Calculated properties

| Crystal | Functional | Remark | Result |
|---|---|---|---|
| a-ITZO (Zn:In:Sn = 43:33:24) | r²SCAN+rVV10 | a learned potential made the glass | specific heat capacity in the harmonic approximation at 500 K 0.466 J/(g K); specific heat capacity in the harmonic approximation at 600 K 0.479 J/(g K) |
| a-Te-Si-In (29 at.% Si and 20 at.% In, balance Te) | r²SCAN+rVV10 | a learned potential made the glass | specific heat capacity in the harmonic approximation at 100 K 0.179 J/(g K); specific heat capacity in the harmonic approximation at 150 K 0.208 J/(g K); specific heat capacity in the harmonic approximation at 200 K 0.225 J/(g K); specific heat capacity in the harmonic approximation at 250 K 0.235 J/(g K); specific heat capacity in the harmonic approximation at 300 K 0.242 J/(g K); specific heat capacity in the harmonic approximation at 400 K 0.249 J/(g K) |
| a-Se-Te-Ge (26 at.% Te and 19 at.% Ge, balance Se) | r²SCAN+rVV10 | a learned potential made the glass | specific heat capacity in the harmonic approximation at 100 K 0.200 J/(g K); specific heat capacity in the harmonic approximation at 150 K 0.233 J/(g K); specific heat capacity in the harmonic approximation at 200 K 0.249 J/(g K); specific heat capacity in the harmonic approximation at 250 K 0.258 J/(g K); specific heat capacity in the harmonic approximation at 300 K 0.263 J/(g K); specific heat capacity in the harmonic approximation at 400 K 0.268 J/(g K) |
| a-Hf21.5Si13.3Al4.3O30.4N30.4 | r²SCAN+rVV10 | a learned potential made the glass | specific heat capacity in the harmonic approximation at 500 K 0.401 J/(g K); specific heat capacity in the harmonic approximation at 600 K 0.420 J/(g K) |